Computed values

1. In2CuGa3O6 (C2/m), -1.5% biaxial strain in the (001) plane: r2SCAN maximum distance from O to its first-shell neighbors 2.224 angstrom, lattice strain perpendicular to the (001) planes 0.546 %
2. Zr₄YO₉ (P1), P = 7.5 GPa: r2SCAN maximum distance from O to its first-shell neighbors 2.696 angstrom, relative change in volume ΔV/V0 -3.448 %
3. foordite (Nb₂SnO₆), -2.4% [100] uniaxial strain: r2SCAN maximum distance from O to its first-shell neighbors 2.223 angstrom, mean lateral strain ε_lat 0.621 %
4. CO₂ (Pnma), P = 2 GPa: r2SCAN+D3(BJ) maximum distance from O to its first-shell neighbors 1.159 angstrom, relative change in volume ΔV/V0 -12.81 %
5. ordered Mg₀.₇₅Zn₀.₂₅O (C2/m), (010)-plane biaxial strain: -1.6%: r2SCAN maximum distance from O to its first-shell neighbors 2.131 angstrom, lattice strain perpendicular to the (010) planes 0.881 %
6. SrGa4O7 (C2/c), -0.8% uniaxial strain along [001]: HSE06 maximum distance from O to its first-shell neighbors 1.885 angstrom, mean lateral strain ε_lat 0.221 %
7. V2O5 (P-1), at 12 GPa: r2SCAN maximum distance from O to its first-shell neighbors 2.008 angstrom, relative change in volume ΔV/V0 -14.77 %
8. Bi₄MgO₈ (P1̄), (001)-plane biaxial strain: +1%: HSE06 maximum distance from O to its first-shell neighbors 2.385 angstrom, lattice strain perpendicular to the (001) planes -0.663 %
9. ordered Mg₀.₂₅Zn₀.₇₅O (Cmmm): r2SCAN maximum distance from O to its first-shell neighbors 2.152 angstrom
10. MgSiO3 post-perovskite (Cmcm): HSE06 maximum distance from O to its first-shell neighbors 1.799 angstrom
11. Na₄H₂O₂BrCl (Pm), -1% [010] uniaxial strain: HSE06 maximum distance from O to its first-shell neighbors 0.961 angstrom, mean lateral strain ε_lat 0.309 %
12. orthorhombic VInO₄, (100)-plane biaxial strain: -1.5%: r2SCAN maximum distance from O to its first-shell neighbors 1.773 angstrom, lattice strain perpendicular to the (100) planes 1.036 %
13. Al₂CaO₄ (P2₁/m), (001)-plane biaxial strain: +1.6%: HSE06 maximum distance from O to its first-shell neighbors 1.990 angstrom, lattice strain perpendicular to the (001) planes -0.734 %
14. ZnAg₂SiO₄ (Pc), (001)-plane biaxial strain: -1.5%: HSE06 maximum distance from O to its first-shell neighbors 1.638 angstrom, lattice strain perpendicular to the (001) planes 1.862 %
15. Sr4Sb2O (I4mm), -1% uniaxial strain along [001]: PBEsol (remark: doubtful) maximum distance from O to its first-shell neighbors 2.732 angstrom
16. ordered Sn₀.₅Si₀.₅O₂ (Cmmm), +1% [001] uniaxial strain: r2SCAN maximum distance from O to its first-shell neighbors 2.280 angstrom, mean lateral strain ε_lat -0.295 %